luzonite Ga3AlAs4 [P-43m] by HSE06 hybrid DFT -> computed minimum direct energy gap 1.75 eV, computed SOC-corrected band gap 1.63 eV; vs experiment: Ga0.75Al0.25As (alloy, F-43m): band gap = 1.81 eV (film, 300 K, direct, reflectivity)